First-principles data

According to hybrid DFT (HSE06), Ag_Al in Al1 As8 Ga7 (F-43m, no. 216) (atomically ordered alloy) (remark: may be too deep) has an emission bandwidth at room temperature for electron capture by a center of charge -1 of 0.17 eV.
At the r2SCAN+rVV10 level, the etch step (*NH)Si(CH3)3 + HCl(g) → *NH2 + SiCl(CH3)3(g) (HCl breaking the last Si-N back bond) on SiO2(101) surface in the α-cristobalite phase with a silanol number of 4.9 OH/nm² (single silanols) (1.63 nm² supercell) shows a ΔZPE of reaction (isolated reactants to isolated products) of 0.12 eV.
At the HSE06 on r2SCAN geometries level, an O atom (bonded to 3 Ga and 1 Zn; 2.86 Å from the defect) at interstitial H (charge +1; as a hydroxyl; nearest metals Ga at 2.5 Å, Ga at 2.5 Å, Ga at 2.8 Å, Ga at 2.8 Å and In at 3.0 Å) in In-Ga-Zn oxide (amorphous, 1:4:1 metal atomic ratio) (remark: such values missed their lab check; a learned potential made the glass) shows a ¹⁷O quadrupole coupling constant (C_Q) of 1.26 MHz.
At the DFT (r2SCAN) level, an O atom (bonded to 3 Ga at 1.84 to 1.98 Å) in gallium zinc oxide (amorphous, 1 Ga per 1 Zn) (defect-free, melt-quenched sample 4) (remark: such values missed their lab check; a learned potential made the glass) shows a ¹⁷O quadrupole coupling constant (C_Q) of 5.11 MHz and a ηQ of 0.48.